DFT results

Task: estimate the DFT-r2SCAN result for orthorhombic Sr-Pd-Cu-Ga compound Sr2PdCuGa4 (space group Amm2, no. 38).
Answer: CIE 1976 lightness 74, CIE 1976 a* coordinate 7, yellowness (b*) 0.00 and chroma (C*ab) 7

Q: What does DFT-r2SCAN give for CaLaPdAu (space group Amm2)?
A: The CIE 1976 lightness is 74, the CIE 1976 a* coordinate is -2, the yellowness (b*) is 0.00 and the chroma (C*ab) is 2.

Task: estimate the DFT-r2SCAN result for tetragonal Ti-W-Co compound Ti2WCo (space group P4/mmm, no. 123).
Answer: CIE 1976 lightness 79, CIE 1976 a* coordinate 0.00, yellowness (b*) 1 and chroma (C*ab) 1

Q: What does DFT-r2SCAN give for hexagonal Sc-Tc-Tl compound Sc6TcTl2 (space group P-62m, no. 189)?
A: The CIE 1976 lightness is 71, the CIE 1976 a* coordinate is 2, the yellowness (b*) is -4 and the chroma (C*ab) is 5.

Task: estimate the DFT-r2SCAN result for Ca2CuTaO6 (space group P21/m).
Answer: CIE 1976 lightness 54, CIE 1976 a* coordinate -1, yellowness (b*) 18 and chroma (C*ab) 18

Q: What does r2SCAN+rVV10 give for orthorhombic Ag2HgGeTe2Se2 (space group Fmm2, no. 42)?
A: The CIE 1976 lightness is 60, the CIE 1976 a* coordinate is 6, the yellowness (b*) is -1 and the chroma (C*ab) is 6.

Task: estimate the DFT-r2SCAN result for monoclinic Ti-Ta-Nb compound TiTa2Nb6 (space group C2/m, no. 12).
Answer: CIE 1976 lightness 76, CIE 1976 a* coordinate 4, yellowness (b*) -2 and chroma (C*ab) 4

Task: estimate the DFT-r2SCAN result for Ru2Al3 (space group I4/mmm).
Answer: CIE 1976 lightness 70, CIE 1976 a* coordinate -1, yellowness (b*) 3 and chroma (C*ab) 3

Task: estimate the DFT-r2SCAN result for monoclinic Ca-Ir-Ga compound Ca3IrGa3 (space group C2/m, no. 12).
Answer: CIE 1976 lightness 77, CIE 1976 a* coordinate -3, yellowness (b*) 1 and chroma (C*ab) 3

Q: What does DFT-r2SCAN give for rhombohedral La-Ir-Zn compound LaIrZn2 (space group R3m, no. 160)?
A: The CIE 1976 lightness is 81, the CIE 1976 a* coordinate is 1, the yellowness (b*) is 6 and the chroma (C*ab) is 6.

Task: estimate the DFT-r2SCAN result for tetragonal Y-Zr-Co compound YZr2Co2 (space group I4/mmm, no. 139).
Answer: CIE 1976 lightness 79, CIE 1976 a* coordinate -3, yellowness (b*) -1 and chroma (C*ab) 3

Q: What does DFT-r2SCAN give for Heusler YAu2In?
A: The CIE 1976 lightness is 89, the CIE 1976 a* coordinate is -4, the yellowness (b*) is 19 and the chroma (C*ab) is 20.

Task: estimate the DFT-r2SCAN result for orthorhombic Ba-La-Mg-Pt compound BaLaMg4Pt2 (space group Amm2, no. 38).
Answer: CIE 1976 lightness 80, CIE 1976 a* coordinate 0.00, yellowness (b*) 5 and chroma (C*ab) 5

Task: estimate the DFT-r2SCAN result for Ni7AlSi2 (space group I4/mmm).
Answer: CIE 1976 lightness 82, CIE 1976 a* coordinate 0.00, yellowness (b*) 9 and chroma (C*ab) 9

Q: What does DFT-r2SCAN give for cubic Sc-Hf-Ir-Zn compound ScHfIrZn (space group F-43m, no. 216)?
A: The CIE 1976 lightness is 67, the CIE 1976 a* coordinate is 10, the yellowness (b*) is 0.00 and the chroma (C*ab) is 10.

Q: What does DFT-r2SCAN give for hexagonal V4GaGeN2 (space group P-6m2, no. 187)?
A: The CIE 1976 lightness is 75, the CIE 1976 a* coordinate is -1, the yellowness (b*) is 1 and the chroma (C*ab) is 1.